First-principles data

Within RPBE on r2SCAN geometries, the point defect Ag_Si in cubic Ni3Si (trinickel silicide) [Pm-3m] (remark: not checked against measurements) is found to have a defect formation energy of dissolved Ag, chemical potentials fixed by bulk Ag and bulk Si of 3.17 eV.
Within r2SCAN-D4/SMD//B3LYP-D4, HCl attack on an Al(OH)2(H2O)-OAl(OH)2(H2O) cluster representing Al2O3 with Al–O bond rupture in aqueous medium (3 additional explicit water molecules, 1 M preassociated etchant, incoming ligand binds to the metal first) (remark: this method missed its lab check; the vibrations don't confirm a saddle; includes the metal's uptake of water; the metal may hold too few waters; forms with a further bridge, which can be much lower, were left out) is found to have a Gibbs energy of the Al–O cleavage transition state (TS2) at 25 °C measured from the reactants at infinite separation of 0.2 kJ mol⁻¹.
Within DD-r2SCAN, B on Ge's site in alpha-quartz GeO2 [P3121] (net spin 1 μB at charge 0 and 0 μB at charge -1) is found to have a (0/1-) charge transition level above the VBM of 3.49 eV and a (0/1-) charge transition level below the CBM of 4.34 eV.
Within PBEsol ΔSCF on HSE06 geometries, a Ga atom (bonded to 3 N at 1.91 to 1.93 Å and 1 O at 2.03 Å; bonded to the added O; 1.0 Å into the GaN from the interface at the Ga face (0001) of GaN) at an N vacancy with added O (charge +1; 1.6 Å into the GaN from the interface at the Ga face (0001) of GaN) in a stack of pseudomorphic Al0.25Ga0.75N on GaN(0001) (remark: atoms' shifts narrowly missed their lab check; one small model of the interface; the alloy is an ordered stand-in) is found to have a ΔBE (Ga 2p, same atom, with defect minus without) of 0.83 eV, an initial-state Ga 2p binding energy shift relative to the same atom in the defect-free structure of 0.77 eV and a final-state term of ΔEB(Ga 2p) relative to the same atom in the defect-free model of 0.06 eV.
The (P_Te + Al_Zn) complex in ZnTe (zinc telluride) (ground-state configuration in each charge state) was studied in r2SCAN (remark: not checked against measurements), where its relaxation volume of the defect with charge 0 equals -17.9 Å³, its strain derivative of the formation energy in charge state 0 under tensile biaxial strain in the (001) plane equals 51 meV/%, its lowest slope of formation energy vs. tensile strain among defect orientations, uniaxial stress along [110], charge 0 equals 23 meV/% and its dE_f/dε for uniaxial stress ∥ [110] (ε > 0 in tension, q = 0, max. over orientations) equals 27 meV/%.
Within harmonic transition-state theory on RPBE//rev-vdW-DF2, the reaction SiH3N(CH3)2* → SiH2N(CH3)2* + H* on Ni/Si-terminated NiSi(111) precovered with 8.6 CO per nm² (1.16 nm² cell) (remark: the barrier may be too high, as the path starts above the reactants' lowest state; the surface itself rearranges; the layer rearranges into a higher form than its reference, and a lower one may exist; may be too fast, as any rise to the separated fragments isn't counted) is found to have a log₁₀ of the reaction probability per gas-surface collision at 300 °C, without blocking by the layer of -18.7.
Within RPBE, Cu substituting for Si at the coincidence interface of Si-terminated CoSi2(111) with Ru(0001) (one solute atom per 0.86 nm², matched at 7:13 surface cells, rotated by 5.2°, Ru strained by 2% and 2%) (remark: the same calculation in r2SCAN missed its lab check; an idealized interface, with no sites tried inside the Ru; the conductor would break within itself first) is found to have a Rice-Wang change in work of separation per solute atom, solute on the Ru fracture surface (negative if embrittling) of 1.12 eV.
The band of the antisymmetric N-C stretch of CH3 bonded to N (mixed with the rock of CH3 bonded to N; one mode per cell) at the reacting site after the step SiMe3(NMe2) → SiMe3* + NMe2* on uncovered (110) face of copper (cell covering 1.1 square nanometres) was studied in PBEsol (remark: such values missed their lab check in r2SCAN+rVV10; the product may have lower forms), where its harmonic frequency equals 1141 cm-1.
An ordered monolayer of the alkyne C6H10 (R-C≡CH → RCC* + ½ H2, R = butyl) on clean Ir(111) single-crystal surface was studied in BEEF-vdW on rev-vdW-DF2 geometries (remark: not checked against measurements; a thicker slab probably binds a little more strongly; a small difference, which magnifies errors), where its reaction energy per additional molecule as coverage goes from 3.93 to 4.49 nm⁻² (negative if favourable) equals -0.4 eV and its reaction energy per additional molecule as coverage goes from 4.49 to 5.24 nm⁻² (negative if favourable) equals -0.8 eV.
Within rev-vdW-DF2, an ordered monolayer of the amine C8H19N (R-NH2 → RNH2*, R = octyl) on bare Ag(111) (4.63 molecules per nm², 1 per cell) (remark: this kind of calculation missed its lab check; such tilts were far too large) is found to have a chain tilt angle from the surface normal of 36 deg.
the gas-phase ligand exchange Pt(CH3)2(cod) + SiH(CH3)3 → PtH(CH3)(cod) + Si(CH3)4 (cod: 1,5-cyclooctadiene) was studied in ωB97M-V//ωB97X-D3(BJ), where its κ_Eckart (highest TS, 100 °C) equals 1, its κ_Eckart (highest TS, 200 °C) equals 1, its κ_Eckart (highest TS, 300 °C) equals 1 and its κ_Eckart (highest TS, 400 °C) equals 1.
an added Ga atom in a-La2Si2O7 (charge state +1, EF at midgap, averaged over the lowest-energy site of each cell) was studied in r2SCAN (remark: not checked against measurements; a learned potential made the glass), where its insertion energy relative to bulk Ga equals 0.39 eV and its solution energy with a gas-phase Ga atom as reference equals -2.45 eV.
Within HSE06 on r2SCAN geometries, a Ga atom (bonded to 4 O; 3.76 Å from the defect) at an O vacancy (charge 0; the missing O was bonded to 2 In and 2 Zn; nearest metals In at 1.3 Å, Zn at 2.1 Å, In at 2.4 Å, Zn at 3.1 Å and Zn at 3.1 Å) in a-In–Ga–Zn–O with cation ratio In:Ga:Zn = 2:1:3 (remark: such values missed their lab check; a learned potential made the glass; the sign means little, as η is near 1) is found to have a C_Q(⁷¹Ga) of -10.9 MHz.
the reactant complex of the gas-phase ligand exchange Si(OCH3)4 + AlCl3 → SiCl(OCH3)3 + Al(CH3O)Cl2 (singlet) was studied in ωB97M-V//ωB97X-D3(BJ) (remark: not checked against measurements), where its relative enthalpy at 298 K (vs. separated reactants) equals -136.8 kJ mol⁻¹.
Within binary-encounter-Bethe (BEB) theory on G0W0 levels//ωB97X-D3(BJ), gaseous ZrMeF (name: fluoro(methyl)zirconium) (remark: not checked against measurements; a ground state's spin is unsure) is found to have a rate coefficient for ionization by electron impact (Maxwell–Boltzmann distribution, k_BT_e = 2 eV) of 1.2e-15 m³/s, a rate coefficient for ionization by electron impact (Maxwell–Boltzmann distribution, k_BT_e = 3 eV) of 5.8e-15 m³/s, a rate coefficient for ionization by electron impact (Maxwell–Boltzmann distribution, k_BT_e = 5 eV) of 2.4e-14 m³/s and a rate coefficient for ionization by electron impact (Maxwell–Boltzmann distribution, k_BT_e = 10 eV) of 9.3e-14 m³/s.
Within RPBE//r2SCAN+rVV10, the ligand transfer F* + HCl → Cl* + HF, which hands Cl to a top Al atom (originally bonded to 5 F) on α-AlF3(01-12) at its fivefold site (1.92 nm² cell) (remark: not checked against measurements) is found to have a ΔE of the deepest bound state found vs. the separated reactants of -0.50 eV.
Within r2SCAN, an H atom (neighbours Ga at 1.57 Å (which has 3 O), Ga at 2.02 Å (4 O); nearest O at 2.36 and 2.63 Å) at an O vacancy holding one H (charge +1; as H on metal; the missing O was bonded to 1 In and 2 Ga; nearest metals Ga at 1.7 Å, Ga at 2.1 Å, In at 2.5 Å, Ga at 3.0 Å and Zn at 3.6 Å) in amorphous In-Ga-Zn oxide (In:Ga:Zn = 3:2:1) (remark: such values missed their lab check, which had only other elements; a learned potential made the glass) is found to have a ²H quadrupole coupling constant C_Q of 0.088 MHz and an EFG asymmetry parameter η of 0.10.
the gas-phase protolysis WO(NH2)2F2 + NH3 → WO(NH2)3F + HF was studied in r2SCAN-D4//ωB97X-D3(BJ) (remark: the same calculation in ωB97M-V missed its lab check on activation energies; the saddle lies below the separated products), where its enthalpy of activation at 298 K (singlet pathway, from separated reactants) equals 30.3 kJ mol⁻¹.
Within r2SCAN, Ni segregant at the N-terminated Ir(111)/TiN(111) coincidence interface (solute coverage 1 atom per 1.02 nm², 16:13 coincidence cell, 13.9° rotation, TiN strained 0.8% and 0.8%) (remark: not checked against measurements; an idealized interface, with no sites tried inside the TiN) is found to have a ΔE_seg^s, bulk Ir substitutional site → Ir fracture surface (negative if segregation is favored) of -1.68 eV.
Within B2GP-PLYP-D3(BJ)//ωB97X-D3(BJ), the gas-phase dissociative ionization e⁻ + HfCl(NMe2)2 → HfCl(NMe2) + NMe2⁺ (rearranged) + 2 e⁻ (remark: not checked against measurements; the spin-orbit correction may lower a closed shell slightly too much) is found to have a thermodynamic threshold (T = 0 K) of 9.67 eV.
the transition state for diffusion of O into the stepped Ru(10-15) surface (the most weakly bound atom of an adsorbed layer of 4.9 O atoms/nm² (5 per cell), with the others left on the surface, between its most stable site on the surface and that up to 2.15 Å deep) was studied in rev-vdW-DF2, where its Δz of O from the topmost clean-surface atoms (positive outward) equals -0.48 Å, its O–Ru NN distance equals 1.95 Å, its minimum separation between this O and the remaining O adatoms equals 2.65 Å and its atoms-in-molecules (AIM) charge of oxygen equals -0.89 e.
Within HSE06, the (Be_i + Mn_Ga) complex in GaN (gallium(III) nitride) (ground-state configuration in each charge state) (remark: not checked against measurements) is found to have a change in defect formation energy at -1.5% volumetric strain under hydrostatic deformation, charge state +1, Fermi level at the VBM of 165 meV, a change in defect formation energy at +1.5% volumetric strain under hydrostatic deformation, charge state +1, Fermi level at the VBM of -162 meV, a ΔE_form (-2% biaxial strain, (001) plane, q = +1, EF at VBM) of 239 meV, a ΔE_form (+2% biaxial strain, (001) plane, q = +1, EF at VBM) of -123 meV, a ΔE_form (-1% strain, uniaxial stress ∥ [100], q = +1, EF at VBM, most stable orientation) of 62 meV and a ΔE_form (+1% strain, uniaxial stress ∥ [100], q = +1, EF at VBM, most stable orientation) of -16 meV.
The (P_In + P_In) complex in InP (indium(III) phosphide) (ground-state configuration in each charge state) was studied in HSE06, where its lowest of the three principal elastic dipole components, charge +2, Fermi level pinned to the VBM (positive = lattice dilation) equals -18.8 eV, its second-largest principal value of the elastic dipole tensor Pij at q = +2 with the Fermi level at the valence band edge (positive sign for expansion) equals -17.9 eV and its largest eigenvalue of the defect force-dipole tensor at charge +2, with the Fermi level at the valence band edge (positive when the defect expands the lattice) equals 0.8 eV.
Within r2SCAN with a full core hole, an O atom (of a hydroxyl; neighbours Zn at 1.98 Å (which has 4 O), Ga at 2.03 Å (5 O); H at 0.968 Å; 0.97 Å from the defect) at interstitial H (charge +1; as a hydroxyl; nearest metals Zn at 2.3 Å, Ga at 2.4 Å, Zn at 2.8 Å, Ga at 3.0 Å and Ga at 3.1 Å) in amorphous gallium-zinc oxide (2:1 Ga:Zn) (broadening of 1 eV, energy axis shifted so the ZnO peak matches experiment) (remark: not checked against measurements; a learned potential made the glass) is found to have a maximum cross-section σ_max of the 1st of 3 O K-edge absorption peaks of 1.77 Mb, a peak absorption cross section at the oxygen K edge (2nd peak out of 3) of 1.02 Mb and a maximum cross-section of the 3rd of 3 peaks in the O K-edge absorption spectrum of 0.60 Mb.